DFT results

compound	system	theory	remark	result
bare bixbyite In2O3(111)	etch step SOCl2(g) → Cl (on 2 In) + SOCl (on 1 In and 1 O), with the surface's In-O parted (SOCl2 breaking its S-Cl bond), 1.78 nm² cell	r²SCAN+rVV10	charges from the smooth valence density	total Bader charge of the atoms that came from the gas (at the transition state) -0.22 e; total Bader charge of the atoms that came from the gas (with the products adsorbed) -0.09 e
β-Si₃N₄(0001) with NH₂ and NH coverages of 6.0 and 6.0 nm⁻²	etch step (*N)2SiF2 + CHF3(g) → (*N)SiF3 + *N(CHF2) (CHF3 breaking the Si-N back bond; once the site has reacted with 1 HF; the site also has a dative bond to *NH2), in-plane cell area of 1.50 nm²	r²SCAN+rVV10	charges from the smooth valence density	total Bader charge of the atoms that came from the gas (at the transition state) -0.36 e; total Bader charge of the atoms that came from the gas (with the products adsorbed) -0.62 e
bare SnO₂ rutile (110)	etch step PF3(g) → F (on 1 Sn) + PF2 (on 1 O and 1 Sn) (PF3 breaking its P-F bond), in-plane cell area of 1.29 nm²	r²SCAN+rVV10	sensitive to the slab's thickness; charges from the smooth valence density	total Bader charge of the atoms that came from the gas (at the transition state) 0.01 e; total Bader charge of the atoms that came from the gas (with the products adsorbed) 0.03 e
bare GeO₂ rutile (110)	etch step SF4(g) → F (on 1 Ge) + SF3 (on 1 O) (SF4 breaking its S-F bond), in-plane cell area of 1.07 nm²	r²SCAN+rVV10	sensitive to the slab's thickness; charges from the smooth valence density	total Bader charge of the atoms that came from the gas (with the products adsorbed) -0.09 e